C₃Si₂W (I4̄m2)
functional: DFT-PBEsol
atomic volume: 11.2 Å3/atom

AlBAs2 (R3m), +1.6% biaxial strain in the (0001) plane
functional: PBEsol+D3(BJ)
atomic volume: 18.2 Å3/atom